DFT results

crystal; symmetry; functional; result
Sr2(SeO4)F2; C2/c; DFT-r2SCAN; "second-order elastic constant C11 91.1 GPa; second-order elastic constant C12 61.6 GPa; second-order elastic constant C13 45.8 GPa; second-order elastic constant C22 107 GPa; second-order elastic constant C23 48.9 GPa; second-order elastic constant C33 114 GPa"
Rb5As2I2; Cmce; r2SCAN+rVV10; "absolute value of the spin moment μS at the As site (SOC included) 0.16 μB; net spin moment with SOC 0.99 μB per formula unit"
potassium tin vanadium fluoride (KSn2VF8); P-1; r2SCAN+U+rVV10; CBM effective mass 30.00 m_e
Li3FeH7; Cm; DFT-r2SCAN; "occupation n_3d per Fe atom 7.2; Fe 3d-band center vs. VBM (occupied states) -1.33 eV; occupation n_1s per H atom 1.3; H 1s-band center vs. VBM (occupied states) -3.75 eV"
Ni-Rh-Pt compound NiRh2Pt6; C2/m; DFT-r2SCAN; "rigidity modulus 94.6 GPa; Young's modulus 252 GPa; Poisson coefficient 0.33; crystal density 18.2 g/cm³; B 248 GPa; A^U 0.33"
LaMg3Zn3; P63/m; DFT-r2SCAN; average volume per atom 22 Å3/atom
titanium tin sulfide (TiSnS3); Pnma; r2SCAN+rVV10; computed energy band gap 0.4 eV
palladium tin germanide (Pd5SnGe); P4/mmm; DFT-r2SCAN; average volume per atom 16 Å3/atom
La4AsPSe2; P2/m; r2SCAN+rVV10; average volume per atom 28 Å3/atom
SrPdAl2; Cmcm; DFT-r2SCAN; "absolute value of the nuclear quadrupole coupling constant of palladium 136 MHz; highest Pd NQR frequency 40.3 MHz; EFG tensor eigenvalue Vzz for Al 2.75 ×10²¹ V/m²; Al-site field-gradient asymmetry parameter 0.01; absolute value of the nuclear quadrupole coupling constant of aluminum 9.73 MHz; highest Al NQR frequency 2.92 MHz"
Li6Sr3Nb2O11; Pmma; r2SCAN with spin–orbit coupling; "energy separation of the spin-split valence bands 0.00 meV; α (VB spin splitting) 0.00 eV Å; spin-splitting energy ΔE (CB) 0.00 meV; spin-splitting parameter α of the conduction band 0.00 eV Å"
La-Y-Mg-Au compound LaY2MgAu4; R-3m; DFT-r2SCAN; DOS at the Fermi level (SOC included) 0.63 per eV per atom
TiTa5Nb6; Immm; DFT-r2SCAN; "Ta–Nb nearest-neighbor distance 2.84 angstrom; Ti–Nb nearest-neighbor distance 2.87 angstrom"
Rh-V-In compound Rh2VIn; P4/mmm; r2SCAN with spin–orbit coupling; "orbital moment μL of V for b-axis magnetisation -0.002 μB; orbital moment of V for a-axis magnetisation 0.006 μB"
barium strontium bismuth nitride (Ba3Sr3Bi2N2); P63/mmc; r2SCAN+rVV10; "occupation n_2p per N atom 4.8; N 2p-band center vs. VBM (occupied states) -1.23 eV"
rubidium rhenium oxide (Rb2ReO4); C2/m; DFT-r2SCAN; "hole effective mass along the b axis 2.9 m_e; hole effective mass along the c axis 27 m_e"
Y-Ag-Zn compound Y6Ag5Zn; Cmmm; DFT-r2SCAN; "ε2^inter(0.5 eV) 64; ε2^inter(0.75 eV) 51; ε2^inter(1 eV) 25; ε2^inter(1.25 eV) 12; ε2^inter(1.5 eV) 8.4; ε2^inter(2 eV) 7.7"
Cr2PaSbO8; I-4m2; r2SCAN+U; "effective hole mass parallel to the ab plane 1.5 m_e; hole effective mass along the c axis 1.2 m_e"
La5ScZn6; Immm; DFT-r2SCAN; "ε2^inter(0.5 eV) 73; ε2^inter(0.75 eV) 37; ε2^inter(1 eV) 31; ε2^inter(1.25 eV) 30; ε2^inter(1.5 eV) 27; ε2^inter(2 eV) 22"
La-Cu-Al compound La3Cu4Al2; C2/m; DFT-r2SCAN; "5d-projected local density of states at the Fermi level per eV per lanthanum atom 1.25; 4f-projected local density of states at the Fermi level per eV per lanthanum atom 0.11; 3d-projected local density of states at the Fermi level per eV per copper atom 0.11; 3p-projected local density of states at the Fermi level per eV per aluminum atom 0.67"
silver rhenium chloride (Ag3ReCl7); Cm; r2SCAN+rVV10; maximum integrated spin magnetization within an atomic sphere 1.71 μB
Sr2MgCu2; P4/mbm; DFT-r2SCAN; "absorption cross section per unit volume of a small sphere in water from 400 to 700 nm 35 μm²/μm³; absorption cross section per unit volume of a small sphere in water from 700 to 1350 nm 5.0 μm²/μm³"
TaNbMnFe; F-43m; DFT-r2SCAN; "reflectivity (450 nm) 58 %; reflectivity (550 nm) 61 %; reflectivity (633 nm) 59 %; reflectivity (650 nm) 59 %"
La-Ni-Au-Ga compound LaNi3AuGa; P2/m; DFT-r2SCAN; "mean La Bader volume 20.2 Å³; mean Ni Bader volume 13.3 Å³; mean Au Bader volume 22.0 Å³; mean Ga Bader volume 13.9 Å³"
sodium neptunium fluoride (Na2NpF8); I4/mmm; DFT-HSE06; computed direct gap Eg^dir 3.22 eV
AuSe4S2Cl2; P-1; r2SCAN+rVV10; total magnetic moment per atom 0.0 μB per atom
CsAlP2Se3S4; C2; r2SCAN with spin–orbit coupling; "energy separation of the spin-split valence bands 5 meV; α (VB spin splitting) 0.16 eV Å; spin-splitting energy ΔE (CB) 5 meV; spin-splitting parameter α of the conduction band 0.26 eV Å"
barium magnesium germanide (Ba3Mg7Ge4); C2/m; DFT-r2SCAN; "mean Bader effective charge QB of Ba 1.11 e; mean Bader effective charge QB of Mg 1.06 e; mean Bader effective charge QB of Ge -2.68 e"
palladium gold selenide (Pd2AuSe3); P-3m1; DFT-r2SCAN; "colour parameter L* 83; a* value 0.00; CIE b* 0.00; CIELAB chroma C* 0.00"
KAg2NbSe4; Ama2; r2SCAN+rVV10; CBM effective mass 1.60 m_e
CsTl2MgF5; Immm; DFT-r2SCAN; computed energy band gap 4.2 eV
A7 P; R-3m; r2SCAN+rVV10; density of states at the Fermi energy 0.13 per eV per atom